Within r2SCAN+rVV10, PbSnS2 (space group P21/c) is found to have a calculated widest DOS gap near the Fermi level EF of 1.311 eV and a calculated E_LUMO − E_HOMO of 1.311 eV. When PbSnS2 (Pnma) is measured, the optical gap is 1.05 eV. Within HSEsol, the Au8Al (101) surface (space group I4/mmm) (14.4 Å film) (remark: doubtful: it includes the strain energy of another functional's geometry) is found to have a surface formation energy of 1.23 J m⁻². A neutral W-site vacancy (VW) (site 2 of 2) in Ta4W3Ru (space group Pmmm) (32-atom cell, from the pure elements) was studied in SevenNet-l3i5 (machine-learned potential), where its formation energy equals 2.17 eV. The (010) surface of Sc2NiAs (space group Amm2) (5.5 Å film) was studied in r2SCAN+rVV10, where its surface formation energy equals 1.92 J m⁻².